Simulation summary

Crystal	Symmetry	Theory	Remark	Mixing energy relative to Mg4ZnS2Se3 and Mg4ZnS2Te3 in the Imm2 structure [meV atom⁻¹]
Mg4ZnS2TeSe2	#8	optB88-vdW	doubtful: it includes the strain energy of another functional's geometry	13.69